First-principles data

BaInTaO5, thin (110)-oriented layer, about 11 Å thick (on the ordered crystal's own axes), with Ca for the outermost Ba; DFT-HSE06; theoretical energy band gap: 4.21 eV
KCuSe [P63/mmc], (11-20) facet, 8.2 Å film; DFT-r2SCAN; theoretical energy band gap: 1.76 eV
Y8C2Bi3Sb [Amm2]; DFT-HSE06; theoretical energy band gap: 0.00 eV
MoAl2 [Cmcm], (001) surface, 9.2 Å film; DFT (LDA); theoretical energy band gap: 0.00 eV; vs lab value: bulk MoAl2 (phase not stated): band gap = 0 eV (metallic, no gap)
MgY4Zn2Al [R-3m], (10-10) facet, 7.3 Å film; HSEsol; theoretical energy band gap: 0.00 eV
NiWP2 [P63/mmc], (10-10) facet, 14.4 Å film; DFT-HSE06; theoretical energy band gap: 0.00 eV
La5YAs6 [C2/m], (010) facet, 19.3 Å film; DFT (LDA); theoretical energy band gap: 0.00 eV
AuSn4, thin (010)-oriented layer, about 12 Å thick, with In for the outermost Sn; DFT-HSE06; theoretical energy band gap: 0.00 eV
LaScZn2 [P4/mmm], (110) facet, 7.3 Å film; DFT-HSE06; theoretical energy band gap: 0.00 eV
Fe2Ir2O7 [Fd-3m]; DFT-HSE06 (remark: not the ground state; doubtful); theoretical energy band gap: 0.00 eV
LaPtPdGa2 [P4/nmm], (100) facet, 6.5 Å film; HSE12s; theoretical energy band gap: 0.00 eV
Zr3IrNi2Zn3 [P-62m]; vdW-DF2; theoretical energy band gap: 0.00 eV
Ni5Ga2Si [I4/mmm]; DFT-PBEsol; theoretical energy band gap: 0.00 eV
Mg4La2PtPd [Amm2], (010) facet, 10.7 Å film; HISS; theoretical energy band gap: 0.00 eV
ZrTiS2Se2 [P2/m]; TPSS; theoretical energy band gap: 0.00 eV
Mg3Zr4 [I4/mmm], (001) facet, 16.9 Å film; DFT-HSE06; theoretical energy band gap: 0.00 eV